Calculated properties

gaseous GeH2(NHMe2), name: (dimethylamine)dihydridogermanium
functional: ωB97M-V without VV10//ωB97X-D3(BJ)
remark: not checked against measurements
isotropic static electronic polarizability: 11.6 Å³

hydroxylated m-HfO<sub>2</sub>(-111) (2.3 terminal OH and 2.3 μ-OH per nm²), band of the Zn-O stretch of O bonded to two Hf and Zn (mixed with the motion of the slab's own bonds; 2 modes per cell) at the reacting site after the step O-H* + ZnEt2 → O-ZnEt* + C2H6, 1.3 nm² supercell
functional: PBEsol
remark: not checked against measurements; the product may have lower forms; less sure, as it couples to atoms that were held
absolute IR intensity A per cell (E-field perpendicular to the surface): 66 km/mol

the gas-phase ion-pair formation e⁻ + SiMe3(OMe) → SiMe2(OMe)⁺ + CH3⁻ + e⁻
functional: B2GP-PLYP-D3(BJ)//ωB97X-D3(BJ)
remark: not checked against measurements
reaction threshold energy from thermochemistry at 0 K: 9.85 eV

the Σ33 (714)[11-2] symmetric tilt grain boundary in fcc Al
functional: RPBE
remark: not checked against measurements
work of separation: 1.35 J/m^2

Mo in place of one Ni atom 2.1 Å below the Al/Ni-terminated NiAl(110) surface
functional: r²SCAN+rVV10 on rescaled rev-vdW-DF2 geometries
remark: the same calculation in rev-vdW-DF2 missed its lab check on pure metals
ΔE for host + Mo(s) → host with Mo replacing one Ni + Ni(s, ferromagnetic): 2.16 eV
ΔE<sub>seg</sub> (this site minus the equivalent site at 4.2 Å depth): 0.31 eV

the gas-phase ion-pair formation e⁻ + Zr(MeCp)Me → ZrMe⁺ + MeCp⁻ + e⁻
functional: B2GP-PLYP-D3(BJ)//ωB97X-D3(BJ)
remark: not checked against measurements
reaction threshold energy from thermochemistry at 0 K: 9.14 eV

H-terminated Si<sub>0.5</sub>Ge<sub>0.5</sub>(100)-(2×1) with one H per dimer atom, etch step (*GeH)(*Si)2Si(OH) + H2O(g) → (*Si)2Si(OH)2 + *GeH2 (H2O breaking the Si-Ge dimer bond), initial d(Si–O) = 1.66 Å, d(Si–Si) = 2.35 and 2.36 Å, d(Si–Ge) = 2.47 Å at the reacting Si, 2.47 Å bond cleaved, 1.22 nm² supercell
functional: HSE06-D3(BJ)//r²SCAN+rVV10
remark: not checked against measurements; one random arrangement of the alloy
E<sub>ads</sub> = E(surface + reactant) − E(surface) − E(reactant): -0.42 eV
ΔE (separated reactants → product): -0.89 eV

α-cristobalite SiO2(101) with 4.9 Si-CH3 per nm², Cl atom (bonded to Al; one of 3 alike) of intact adsorbed AlCl3, coverage 0.61 per nm²
functional: r²SCAN+rVV10
bond length d(Cl-Al): 2.11 Å
height z (z = 0 at the top heavy atom of the adsorbate-free surface): 1.1 Å

amorphous In-Ga-Zn oxide (In:Ga:Zn = 4:2:3), O atom (of a hydroxyl; neighbours Zn at 2.03 Å (which has 4 O), Zn at 2.05 Å (5 O), In at 2.26 Å (5 O); H at 0.979 Å; 0.98 Å from the defect) at interstitial H (charge +1; as a hydroxyl; nearest metals Zn at 2.3 Å, Zn at 2.4 Å, Zn at 2.4 Å, In at 2.5 Å and Ga at 3.0 Å)
functional: HSE06 on r²SCAN geometries
remark: such values missed their lab check; a learned potential made the glass
C_Q(¹⁷O): -5.22 MHz
η<sub>Q</sub>: 0.34

gas-phase ion-pair formation e⁻ + SnH(OMe)3 → Sn(OMe)3⁺ + H⁻ + e⁻
functional: r²SCAN-D4//ωB97X-D3(BJ)
remark: not checked against measurements
reaction threshold energy from thermochemistry at 0 K: 9.76 eV

gaseous Mo(NH2NH)Cl3
functional: PW6B95-D3(BJ)//ωB97X-D3(BJ)
remark: the singlet is spin-contaminated, so the true gap may be twice this
singlet–triplet gap (E<sub>S</sub> − E<sub>T</sub>): 30.9 kJ mol⁻¹

Sc7Cl10 in C2/m
functional: rev-vdW-DF2
remark: not checked against measurements; has imaginary modes; open d shells are described poorly without a U
harmonic formation enthalpy at 298 K relative to solid Sc and gaseous Cl<sub>2</sub> at 1 bar: -1.867 eV atom⁻¹

bare Si(100), with buckled dimers (p(2×2)), reaction Ge2H6 → GeH2(GeH3)* + H*, 1.18 nm² cell, gas at 10 Pa
functional: transition-state theory on rev-vdW-DF2//r²SCAN+rVV10
remark: this method missed its lab check on sticking probabilities; a lower path may exist; with estimated vibrations
log10 of the site-normalised net rate (s⁻¹) at 150 °C, parallel reactions not considered: 4.3
log10 of the site-normalised net rate (s⁻¹) at 250 °C, parallel reactions not considered: 4.2
log10 of the site-normalised net rate (s⁻¹) at 350 °C, parallel reactions not considered: 4.1
log10 of the site-normalised net rate (s⁻¹) at 450 °C, parallel reactions not considered: 3.7

amorphous InGaZnO4 of low density (4.75 g/cm³), O atom (bonded to 1 In, 1 Ga and 1 Zn; 2.70 Å from the defect) at an O vacancy holding one H (charge +1; as H on metal; the missing O was bonded to 1 In, 1 Ga and 1 Zn; nearest metals In at 2.0 Å, Zn at 2.0 Å, Ga at 3.4 Å, In at 3.6 Å and Zn at 4.1 Å)
functional: HSE06 on r²SCAN geometries
remark: such values missed their lab check; a learned potential made the glass
C_Q(¹⁷O): 5.30 MHz

Ge-H bond cleavage in Ge(SiH<sub>3</sub>)<sub>2</sub>F-H (a cluster model of SiGe) by F⁻ in aqueous solution, 3 additional explicit H₂O, etchant at 1 mol L⁻¹, alternative pathway (associative) rather than the lowest found
functional: ωB97M-V/SMD//B3LYP-D4
remark: this method missed its lab check; rough, as a constrained structure stands in for a saddle; ωB97M-V's barriers for Ge and SiGe are far above those from measured etch rates
Gibbs energy of activation at 25 °C taken as the largest increase from the reactants or any preceding minimum: 153.7 kJ mol⁻¹

BaAu2In2 in Pnma, r2SCAN structure, axes b < a < c
functional: PBEsol + Boltzmann transport with a constant relaxation time
remark: the same calculation in r2SCAN missed its lab check on Hall coefficients for a constant mean free path; so anisotropic that a polycrystal's value can lie far from the mean
ordinary Hall coefficient R<sub>0</sub> at 295 K in a weak field parallel to a (negative for electron-like carriers): 3.51 ×10⁻¹⁰ m³/C
low-field ordinary Hall constant at 295 K for a field applied along the b direction (positive if hole-like): 8.31 ×10⁻¹⁰ m³/C
low-field ordinary Hall coefficient R<sub>H</sub> at 295 K for B ∥ c: 5.05 ×10⁻¹⁰ m³/C
orientation-averaged normal Hall coefficient at 295 K (low field, negative for n-type conduction): 5.62 ×10⁻¹⁰ m³/C